- rhombohedral SrHgO2 (strontium mercury oxide) in R-3m: hybrid DFT (HSE06) computed minimum vertical gap between the valence and conduction bands 4.26 eV, computed band gap with SOC 3.98 eV, crystal density 6.52 g/cm^3, formation energy ΔEcp relative to the most competing phases -193 meV atom⁻¹